Computed values

r²SCAN predicts that alpha-tungsten disilicide(0 0 1) surface (t_film = 15.6 Å) (remark: doubtful: it includes the strain energy of another functional's geometry) has a surface energy of 2.7 J/m2.

r²SCAN predicts that orthorhombic ordered Sc0.5Al0.5N(0 1 0) surface (Pmmn, No. 59) (t_film = 6.5 Å) has an electron affinity of 2.4 eV.

HSE06@PBE gives 2H-Si0.5Ge0.5(10-10) surface (13.6 Å film with H-terminated surfaces) a calculated smallest direct gap of 1.339 eV.

PBEsol gives orthorhombic HfZr2N4 (Imma, No. 74) an electron effective mass of 0.24 m_e.

PBE predicts that the (11-20) surface of Ti2CN (P-3m1) (9.0 Å film) has a density of states within about 0.2 eV of the Fermi level of 0.606 states/eV per atom.

rev-vdW-DF2 predicts that 1T-platinum diselenide has a density of states within about 0.2 eV of the Fermi level of 0.241 states/eV per atom.

PBEsol gives orthorhombic palladium monosilicide(0 0 1) surface (t_film = 12.2 Å) a surface energy of 1.8 J/m2.

LAK predicts that tetragonal MnFe3Ni2 (P4/mmm, No. 123) has a density of states within about 0.4 eV of the Fermi level of 0.483 states/eV per atom, a spin polarisation near the Fermi level of -34.47 % and a largest spin moment on one atom of 3.108 μB.

PBEsol predicts that cubic Li7Mg (Im-3m, No. 229) has a calculated band gap of 0.0 eV.

HSE06@PBE predicts that trigonal lithium aluminum disulfide(11-20) surface (P3m1, No. 156) (t_film = 5.6 Å) has an ionization potential of 7.1 eV.

PBE predicts that rhombohedral Li3NbTe3S (R3m, No. 160) has a volume of 34 Å³/atom.

PBEsol predicts that Ca4Sb2Se (P-6m2) has a volume of 34 Å³/atom.